clean (2×2)-reconstructed GaAs(111)A surface, reaction Ga(C2H5)3(g) → Ga(C2H5)2* + C2H5* (dissociative adsorption; Ga(C2H5)2 goes to the As atom and C2H5 to the Ga atom) at two bonded surface atoms (bare Ga and bare As), A = 1.66 nm² per surface cell
functional: transition-state theory on ωB97M-V//r2SCAN+rVV10
remark: r2SCAN+rVV10 missed its lab check on barriers
log10 of the rate constant of crossing the barrier in s⁻¹ (from the adsorbed state, 400 °C): 10.6
log10 of the rate constant of crossing the barrier in s⁻¹ (from the adsorbed state, 550 °C): 10.8
log10 of the rate constant of crossing the barrier in s⁻¹ (from the adsorbed state, 700 °C): 11.0

amorphous gallium zinc oxide with an atomic Ga:Zn ratio of 1:5, Zn atom (bonded to 5 O; to 4 O without the defect; 2.74 Å from the defect) at interstitial H (charge -1; as a hydroxyl; nearest metals Zn at 2.5 Å, Zn at 2.6 Å, Zn at 2.7 Å, Zn at 2.8 Å and Zn at 2.9 Å)
functional: r²SCAN
remark: such values missed their lab check; a learned potential made the glass; metals trap two of the electrons, and in HSE06 such forms are almost never as stable as charge +1; includes a lasting rearrangement of the glass
quadrupole coupling C_Q of ⁶⁷Zn: 21.7 MHz
field-gradient asymmetry η: 0.78

a-InGaZnO (In:Ga:Zn = 3:2:1), O atom (bonded to 2 In and 2 Ga; 3.66 Å from the defect) at an O vacancy (charge 0; the missing O was bonded to 3 In and 1 Ga; nearest metals Ga at 1.6 Å, In at 2.0 Å, In at 2.6 Å, In at 2.6 Å and In at 3.6 Å)
functional: r²SCAN
remark: not checked against measurements; a learned potential made the glass; with the core hole its sign may differ
initial-state O 1s binding-energy shift (relative to its element's mean in the defect-free film): 0.21 eV
initial-state O 1s binding-energy shift (relative to the same atom without the defect): 0.09 eV

InAlP2 (P-4m2) with Zn on 6.25% of the In sites (6.8×10²⁰ cm⁻³), ordered alloy, periodic array of neutral dopants, at the undoped r2SCAN lattice, no spin-orbit coupling
functional: LAK on r2SCAN geometries
remark: not checked against measurements
Fermi level below the valence band edge: 0.191 eV
Fermi level below the conduction band edge: 2.503 eV

reaction Hf(N(CH3)2)(NH3)(Cp)* → Hf(HN(CH3)2)(NH2)(Cp)* on Hf/N-terminated HfN(100)
functional: optB88-vdW//rev-vdW-DF2
remark: the same calculation in rev-vdW-DF2 missed its lab check; only an estimate, as no saddle converged
activation barrier from the adsorbed reactant: 1.36 eV

Si-I, gold at a substitutional site adjacent to a vanadium interstitial defect, charge +1, spin 1/2, about C2v symmetry, nucleus: Si with 3 Si at 2.33 to 2.36 Å and 1 Au at 2.40 Å, 4.65 Å from the atom with the most spin, mean of 2 alike
functional: r2SCAN on HSE06 geometries
remark: the ground state is unsure; may be spin-contaminated
net spin on the atom (in its Voronoi cell): -0.174 electrons

interstitial C near the interface of nitrided SiO2 on 4H-SiC(11-20), 0.9 Å into the 4H-SiC from interface 2, bonded to 1 C + 2 Si at charge +2, bonded to 4 Si at charge -2
functional: HSE06
remark: one site in one model; a metastable level; the defect moves or rebonds away from this site; not converged with the cell's size; this method missed its lab check; includes rebonding
vertical level above valence band of 4H-SiC (charge 0 to -1): 3.61 eV
relaxation energy after the vertical transition (charge 0 to -1): 1.10 eV
vertical level above valence band of 4H-SiC (charge -1 to 0): 0.68 eV
relaxation energy after the vertical transition (charge -1 to 0): 1.84 eV
mass-weighted displacement ΔQ between the charge states (0/-1): 7.9 amu^½ Å

pristine (110) face of RuAl, ordered monolayer of the thiol C6H5F9S (R-SH → RS* + ½ H2, R = 1H,1H,2H,2H-perfluorohexyl), coverage 2.66 molecules nm⁻², 1 per surface cell
functional: r2SCAN+rVV10 on rev-vdW-DF2 geometries
remark: not checked against measurements; r2SCAN+rVV10's magnetism here may be an artefact
reaction energy per molecule (from the uncoated surface and the gas, negative if favourable): -2.80 eV
work function of the uncoated surface: 4.81 eV

a-InGaZnO (In:Ga:Zn = 2:1:3), O atom (bonded to 1 In, 1 Ga and 1 Zn; 3.95 Å from the defect) at an O vacancy holding one H (charge -1; as H on metal; the missing O was bonded to 2 In and 2 Zn; nearest metals In at 2.2 Å, In at 2.3 Å, Zn at 2.4 Å, Ga at 2.9 Å and Zn at 3.0 Å)
functional: LAK on r2SCAN geometries
remark: such values missed their lab check; a learned potential made the glass; it may ionize in a larger cell; metals trap two of the electrons, and in HSE06 such forms are almost never as stable as charge +1
quadrupole coupling C_Q of ¹⁷O: 4.30 MHz

monoclinic P21/c phase of Hf0.5Zr0.5O2 with 3.12 cat.% Sr, a compensating O-vacancy site fraction of 1.56% and an uncompensated one of 3.12%, zero stress, one Zr16Hf15SrO61 special quasirandom structure (SQS)
functional: r2SCAN+rVV10
density: 7.781 g/cm³
effective polar phonon frequency: 346 cm-1

bare, unpassivated (10-10) AlN, O atom (in C4H10AlO; bonded to C and Al, and to Al of the surface) of reacted AlMe2(OiPr) (split into C4H10AlO (on Al and N) and CH3 (on Al)), surface coverage 0.59 nm⁻²
functional: PBEsol ΔSCF on r2SCAN+rVV10 geometries
remark: not checked against measurements; other products may be lower
core-level O 1s binding-energy shift (relative to O bonded to C and Al in gaseous AlMe2(OiPr)): 0.40 eV

α-quartz GeO2 (P3121), P on Ge's site next to Y on Ge's site, charge 0, C1 symmetry, atom: the defect's P, with 4 O as neighbours
functional: r²SCAN
on-site force constant (stiffest axis, with all other atoms held): 77.7 eV/Å²
on-site force constant (middle axis, with all other atoms held): 57.4 eV/Å²
on-site force constant (softest axis, with all other atoms held): 54.8 eV/Å²